compound & symmetry & case & theory & result \\
\hline
BaS & P63/mmc & (11-20) surface, 10.9 Å film & r2SCAN & average nearest-neighbour interatomic distance 3.093 angstrom; slab thickness d between the centres of the outermost atoms 8.516 angstrom; minimum distance between any two atoms 3.019 angstrom \\
BP & R-3m & (11-20) surface, 4.8 Å film & PBE & average nearest-neighbour interatomic distance 1.797 angstrom; slab thickness d between the centres of the outermost atoms 3.470 angstrom; minimum distance between any two atoms 1.658 angstrom \\
SnCuO2 & P4mm & 2D form, 2 layers & PBE+D3(BJ) & average nearest-neighbour interatomic distance 2.027 angstrom; separation of the outermost nuclei along the surface normal 5.871 angstrom; average interlayer distance d 4.324 angstrom \\
RuPt & P-6m2 & (11-20) surface, 8.2 Å film & r2SCAN & average nearest-neighbour interatomic distance 2.578 angstrom; slab thickness d between the centres of the outermost atoms 6.785 angstrom; minimum distance between any two atoms 2.473 angstrom \\